Task: estimate the optB86b-vdW result for Sr2Pt3AuAs4 (space group P-4m2).
Answer: electronic DOS in a window of about ±0.4 eV centered on the Fermi energy 0.396 states/eV per atom